First-principles data

formula & space group & system & method & cleavage energy E$_{cl}$ [J/m2] \\
\hline
ordered Sn$_{0.5}$Ge$_{0.5}$S$_{2}$ & I4$_{1}$/a & two-dimensional crystal, 3 layers & MACE-MPA-0+D3(BJ) (machine-learned potential) & 0.35 \\